Simulation summary

cesium hexafluoroaurate (CsAuF₆) in #148
functional: DFT-r2SCAN
static relative permittivity: 4.4

Cs3AgMoWO8 in P3m1
functional: DFT-PBEsol
static relative permittivity: 10.1

AgBa₂P in #166
functional: DFT-PBEsol
remark: doubtful
static relative permittivity: 18.3

La₃K₃S₃TeSe₂ in #8
functional: DFT-r2SCAN
static relative permittivity: 12.3